Calculated properties

Compound, Symmetry, Case, Functional, Remark, Total magnetic moment per atom [μ_B/atom]
monoclinic Ca2IrAlO6, C2/m, fixed Ca2IrGaO6 cell, r²SCAN+rVV10, -, 0.2
InMnGaCl6, P312, spins ferromagnetic, r²SCANh, -, 0.6
Rb2IrCl2Br4, I4/mmm, -, DFT (PBEsol), doubtful: the smearing may have much effect on the result, 0.1
Ta2RuCo, P4/mmm, -, DFT-LDA, -, 0.0
MnAuAg, I4mm, -, rMS-RPBEl, -, 1.4
tetragonal CoCuO4, I4_1md, at p = 4 GPa, DFT-LDA, -, 0.3
Sr2NiO4, I4/mmm, spins alternating (101) planes, DFT (r2SCAN), -, 0.1
tetragonal Co4AuSn5, P4/mmm, fixed Co4AuGa5 cell, WC, -, 0.0
cubic HfCrRuAl, F-43m, (111) in-plane biaxial strain of +2.4%, r²SCANh, -, 0.8
CoCu, Pm-3m, at 10 GPa, DFT (r2SCAN), -, 0.9
tetragonal CsRb2MnO4, I-4, fixed CsRb2ReO4 cell, mBJ, -, 0.2
tetragonal ZrRe2Pd9, P4/mmm, -, PBEsol+SOC, doubtful, 0.2
monoclinic LiLu2OsO6, P2_1/c, -, DFT (PBEsol), -, 0.3
cubic CrNi, Pm-3m, -, DFT (r2SCAN), -, 0.0
tetragonal UNCl, P4/nmm, +3% [001] uniaxial strain, LDA+U, -, 0.7
triclinic C12H36Cl12O6S6Tc3, P-1, -, r²SCAN+rVV10+SOC, -, 0.1